First-principles data

formula, space group, case, functional, result
tetragonal HfTa3In8, "I4/mmm, no. 139", -, MACE-MPA-0 (machine-learned potential), bulk modulus 102 GPa
LiTiIrSn, F-43m, -, PBEsol, formation energy -0.71 eV/atom
rhombohedral Ti3S3Se2Te, "R3, no. 146", at 2 GPa, r²SCAN+D3(BJ), volume 20.4 Å³/atom
Mg2WPt3, P4/mmm, -, PBEsol, lowest optical phonon at the zone centre (negative if imaginary) 56.11 cm⁻¹; resistivity from phonons at 300 K (in the basal plane) 7.691 μΩ cm; resistivity from phonons at 300 K (along c) 12.37 μΩ cm; electron-phonon coupling constant λ 0.240; electrons' mean free path at 300 K 17.57 nm
tetragonal Nb4Ir, "I4/m, no. 87", -, HSE06, volume 16.9 Å³/atom
rock-salt TiC, Fm-3m, -, HSE06, density of states within about 0.2 eV of the Fermi level 0.096 states/eV per atom
InGa4P5, R3m, -, HSE06, computed smallest direct gap 2.010 eV
orthorhombic Nb2CSi, "Pmn21, no. 31", -, PBEsol, lowest optical phonon at the zone centre (negative if imaginary) 130.5 cm⁻¹; electron-phonon coupling constant λ 0.385; electrons' mean free path at 300 K 5.432 nm